Computed values

the mean of r²SCAN and BEEF-vdW predicts that O* on Al_ML/Mo/Al(111) has a ΔE_ads(O, θ = 1/4 ML) of -4.18 eV, an E_ads(O) from 1/4 to 1/2 ML of -4.46 eV, an E_ads(O) from 1/2 to 1 ML of -5.19 eV, a work function shift at 1/4 ML coverage of 0.05 eV, a ν(O–surface) at 1/4 ML coverage of 375 cm-1 and an energy to exchange the top two layers with adsorbed oxygen of 0.99 eV per atom.
HSE06 with spin–orbit coupling gives the As-on-Si defect in atomic layer 4 (site 1, next to 4 Si atoms) of the Si/amorphous Mo0.33Si0.67 junction, sample 1 an E_seg relative to the bulk of -0.5 eV and a change in n-type Schottky barrier height of -0.587 eV.
PET-MAD (a learned potential) gives F hopping along Si¹⁺-O-Si⁴⁺ at a Si(110)/SiO2 interface, model C (across 10: Si-O-Si 135°) with charge -1 a diffusion barrier of 2.85 eV.
r²SCAN (CP2K, on a learned potential's structure, mesh: 2) gives the Si diffusion step along Si(0)-Si(II)-O at the Si(001)-SiO2 boundary (structure A, entry 23, 2.35 Å Si-Si bond, 139° Si-O-Si angle) a formation energy with respect to the atom in crystalline silicon of 4.85 eV.
DFT (r2SCAN) predicts that gallium replacing silicon at site 1 (surrounded by 1 Ge and 3 Si) in atomic layer 2 of sample 3 of an amorphous Ti0.62(Si,Ge)0.38 contact on Si0.5Ge0.5 has a dopant-induced volume change of 0.528 Å3, an energy retained once the dopant has been removed of 0.0011 eV and a size of the volume change retained after the dopant is taken out of 0.026 Å3.
a tunnelling model on HSE06 with spin–orbit coupling gives Sn in a void on the film side of the a-Mo0.33Si0.67/Si interface (sample 3, site 1, neighbors: 7 Si) a log10 of the specific contact resistance in Ω cm² of -8.70.
a tunnelling model on HSE06 with spin–orbit coupling predicts that S for Si in the film (site 8, with 5 Ti and 4 Si as neighbours) at a contact of amorphous Ti0.50Si0.50 on Si, wide sample 10 has a log10 of the specific contact resistance in Ω cm² of -8.95.
HSE06 (CP2K, on relaxed structures, arrangements: 3) predicts that B hopping along Si⁰-Si²⁺-O at a Si(001)/SiO2 interface, model B (entry 20: Si-Si 2.36 Å, Si-O-Si 142°) has a formation energy with respect to the atom in crystalline silicon of 2.81 eV.
DFT (r2SCAN) gives the B-on-Si defect in atomic layer 4 (site 2, next to 4 Si atoms) of the Si/amorphous Ti0.50Si0.50 junction, sample 26 a dopant-induced volume change of -12.6 Å3, an energy retained once the dopant has been removed of 0.0018 eV and a size of the volume change retained after the dopant is taken out of 0.016 Å3.
DFT (r2SCAN) predicts that a (20-23) Ru GB with O solute in interstitial void 3 has an E_seg per defect of -1.04 eV, a grain boundary energy of 1.22 J m-2, a grain boundary excess volume of 0.517 Å and an area-specific resistance (ASR) of 0.98 fΩ m².
RPA (VASP) gives O/Pt(1 ML)/Ir/Ru(0001) (ε = +3.5%) a ΔE_ads(O, θ = 1/4 ML) of -1.05 eV and an E_ads(O) from 1/4 to 1/2 ML of -0.32 eV.
LDA (CP2K, on a learned potential's structure) predicts that the Ir Σ5(210) grain boundary with C at interstitial site 1 has an area-specific resistance (ASR) of 0.704 fΩ m².
r²SCAN (VASP, relaxed, arrangements: 3) predicts that Be hopping along O-Si⁴⁺-O in amorphous SiO2, model A (around 80: Si-O-Si 138° and 171°) has a formation energy with respect to the atom in crystalline silicon of 0.19 eV.
HSE06 (our DFT code, on a learned potential's structure, coarse mesh) predicts that the second configuration of the Cu Σ5(310) GB with interstitial C at site 2 has an E_seg per defect of -0.15 eV.
HSE06 (our DFT code, unrelaxed) gives P for Ge in plane 4 (site 3, with 1 Ge and 3 Si as neighbours) at a contact of amorphous Ti0.50(Si,Ge)0.50 on Si0.5Ge0.5, sample 2 an E_seg relative to the bulk of -0.34 eV and a change in n-type Schottky barrier height of -0.431 eV.
LDA (CP2K, on a learned potential's structure, mesh ang: 28, transmission mesh ang: 130) predicts that the (100) twist grain boundary (Σ5) of copper with a substitutional oxygen impurity on the tightest site has an area-specific resistance (ASR) of 0.484 fΩ m².
DFT (r2SCAN) predicts that the Rh Σ9(221) GB with interstitial C at site 1 has an E_seg per defect of -0.0800 eV and a grain boundary excess volume of 0.394 Å.
PET-MAD (a learned potential, grain ang: 18, relaxed ang: 12) gives a Σ27(552) grain boundary in Mo, second form, with its roomy atom taken out an E_seg per defect of -0.0818 eV, a grain boundary energy of 3.20 J m-2 and a grain boundary excess volume of 0.644 Å.